Q: What does AK13 give for ordered MgS₀.₂₅Se₀.₅Te₀.₂₅ (space group R3m, no. 160)?
A: The direction-averaged hole mass m_h (harmonic mean) is 0.682 mₑ.

Task: estimate the vdW-DF2 result for C20H14N2 (space group P-1) (at 1 GPa).
Answer: direction-averaged hole mass m_h (harmonic mean) 2.929 mₑ

Q: What does DFT-LDA give for Cs₂MnCl₄ (space group I4/mmm, no. 139) (remark: not the ground state)?
A: The direction-averaged hole mass m_h (harmonic mean) is 0.628 mₑ and the max. atomic spin moment m_s is 4.320 μB.
In experiments on Cs2MnCl4 (I4/mmm), the ordered moment is 4.9 μB (α (low-temperature, K2NiF4 type), for Mn, 4.2 K, neutron diffraction).

Q: What does r2SCAN-L give for AsIn₂AlO₆ (space group R3, no. 146)?
A: The direction-averaged hole mass m_h (harmonic mean) is 2.192 mₑ.

Q: What does SCAN give for TeAsI (space group P21/m)?
A: The direction-averaged hole mass m_h (harmonic mean) is 0.748 mₑ.

Q: What does DFT-LDA give for CF₅NS₂ (space group P1̄, no. 2) ((100) in-plane biaxial strain of +2%) (remark: doubtful)?
A: The direction-averaged hole mass m_h (harmonic mean) is 7.267 mₑ.

Q: What does HISS give for C₁₃H₁₀N₄O₅ (space group C2, no. 5) (remark: doubtful)?
A: The direction-averaged hole mass m_h (harmonic mean) is 3.408 mₑ.

Task: estimate the AK13 result for C4H5N2O3P (space group P21/c) (at 2 GPa) (remark: doubtful).
Answer: direction-averaged hole mass m_h (harmonic mean) 4.699 mₑ

Q: What does DFT (PBEsol) give for Sr₂CuGaO₃S (space group P4/nmm, no. 129) (applied [001]–[110] shear of +3.6%)?
A: The direction-averaged hole mass m_h (harmonic mean) is 0.859 mₑ, the energy relative to the unstrained structure is 3.459 meV/atom and the stress in shear is 2.141 GPa.

Q: What does r2SCAN meta-GGA give for ordered Hf₀.₇₅Zr₀.₂₅O₂ (space group P4̄m2, no. 115) ((001) in-plane biaxial strain of -3%) (remark: doubtful)?
A: The direction-averaged hole mass m_h (harmonic mean) is 1.165 mₑ and the energy relative to the unstrained structure is 41.02 meV/atom.

Q: What does TASK give for ruthenocene (C₁₀H₁₀Ru) (applied [100]–[001] shear of +3%) (remark: doubtful)?
A: The direction-averaged hole mass m_h (harmonic mean) is 6.532 mₑ.

Task: estimate the PBEsol+D3 result for C₃H₂₀N₄O₁₀ (space group Fmm2, no. 42) (P = 3 GPa) (remark: doubtful).
Answer: direction-averaged hole mass m_h (harmonic mean) 5.284 mₑ